Calculated properties

| Formula | Space group | Functional | Electronic density of states near the Fermi level (within about 0.2 eV) [states/eV per atom] | DOS spin polarization near EF [%] | Largest single-site spin moment (m_max) [Bohr magnetons] | Magnetocrystalline anisotropy energy (positive for an easy axis) [meV atom⁻¹] | Ku [MJ/m³] | Orbital moment m_orb of the most strongly magnetic element [Bohr magnetons] |
|---|---|---|---|---|---|---|---|---|
| FeTi2Si2 | P4/mbm | PBEsol | 0.619 | -11.69 | 0.907 | -0.012 | -0.141 | 0.015 |